Simulation summary

Calculations on NaPF6·H2O (Pnna) with DFT-r2SCAN yield a magnitude of e²qQ/h at the O site of 9.40 MHz and a highest NQR transition frequency for O of 2.57 MHz. With DFT-r2SCAN, we obtain for Pd2CuAu2 (C2/m) a ratio of bulk modulus to shear modulus of 4.53, a speed of longitudinal sound waves of 3.86 km/s, a transverse speed of sound of 1.60 km/s, a mean sound velocity vm of 1.81 km/s, a Debye temperature (ΘD) of 216 K and a glass limit of κ_lat of 0.64 W/m-K. Calculations on HfI2Cl2 (P2/c) with r2SCAN+rVV10 yield a shortest Hf–Cl distance of 2.47 Å and a shortest Hf–I distance of 2.69 Å. With r2SCAN+rVV10, we obtain for Cs2AuI6Br (I4/mmm) an EFG Vzz (Cs) of 0.028 ×10²¹ V/m², a (Vxx − Vyy)/Vzz at the Cs site of 0.00, a magnitude of e²qQ/h at the Cs site of 0.0024 MHz, a highest NQR transition frequency for Cs of 0.0005 MHz, an EFG Vzz (Br) of 76.0 ×10²¹ V/m² and a (Vxx − Vyy)/Vzz at the Br site of 0.00. With DFT-r2SCAN, we obtain for KNiPuS3 (Cmcm) a magnetic moment per atom of 0.00 Bohr magnetons per atom. Calculations on CaPdCuSi2 (I-4m2) with DFT-r2SCAN yield a modulus of elasticity in shear of 51.6 GPa, a Young's modulus (Y) of 134 GPa, a Poisson's ratio ν of 0.30, a crystallographic density Dx of 5.27 g/cm3, a B of 108 GPa and a universal anisotropy index (5G_V/GR + KV/KR − 6) of 0.23. Calculations on ZrCo3B2 (R-3m) with DFT-r2SCAN yield a Fermi-level DOS projected onto Zr 4d orbitals (per eV per Zr atom) of 0.40, a Fermi-level DOS projected onto Co 3d orbitals (per eV per Co atom) of 0.48 and a Fermi-level DOS projected onto B 2p orbitals (per eV per B atom) of 0.13. With DFT-r2SCAN, we obtain for Hf3Zr (Imm2) an average Bader volume per Hf atom of 23.5 Å^3 and an average Bader volume per Zr atom of 19.9 Å^3.